Computed values

With DFT (r2SCAN), we obtain for C on O's site with added H near the interface of amorphous SiO2 on amorphous InGaZnO4 (1.2 Å into the amorphous SiO2 from interface 1) (remark: one site in one model; the passivant doesn't stay bonded at the defect; includes a wider rearrangement of the stack; an unsure charge correction; the same calculation in HSE06 missed its lab check) a transition level above valence band of amorphous InGaZnO4 (+7/+5) of 0.11 eV and a transition level above valence band of amorphous InGaZnO4 (+5/0) of 1.42 eV.
Calculations on Al substituting for Ga near the a-Al2O3/a-InGaZnO4 interface (0.3 Å into the amorphous InGaZnO4 from interface 2, at a site bonded to 5 O) with hybrid DFT (HSE06) (remark: one site in one model; a metastable level; this method missed its lab check) yield a transition level above valence band of amorphous InGaZnO4 (+1/0) of 1.34 eV, a transition level below conduction band of amorphous InGaZnO4 (+1/0) of 1.28 eV, a transition level above valence band of amorphous Al2O3 (+1/0) of 1.21 eV and a transition level below conduction band of amorphous Al2O3 (+1/0) of 4.22 eV.
Calculations on In substituting for Hf near the a-HfO2/a-InGaZnO4 interface (1.5 Å into the amorphous HfO2 from interface 1, at a site bonded to 6 O) with TASK (remark: one site in one model; includes a wider rearrangement of the stack; involves a charge at which the stack's own anions bond to each other; not converged with the cell's size; the same calculation in HSE06 missed its lab check) yield a transition level above valence band of amorphous InGaZnO4 (+1/-1) of 0.52 eV.